Crystal; Space group; Case; Method; Remark; Formation energy (EF = Eg/2) [eV]
Zn3(AsO4)2; P2_1/c, No. 14; vacancy on the O sublattice, site 4e, (x, y, z) = (0.28, 0.64, 0.47), μ limit with the lowest defect E_form; r2SCAN with HSE06 band edges; further charges may be stable; 0.92
SrCuAs; P6_3/mmc, No. 194; native Sr interstitial, Δμ at the growth limit of lowest defect ΔHf; r2SCAN with HSE06 band edges; further charges may be stable; 5.65
La2W2O9; P-1; interstitial O, in the growth that favours it most; r2SCAN with HSE06 band edges; -; 2.08
Ga2SiSe; I-42d, No. 122; vacancy on the Se sublattice, Δμ at the growth limit of lowest defect ΔHf; r2SCAN with HSE06 band edges; further charges may be stable; 2.19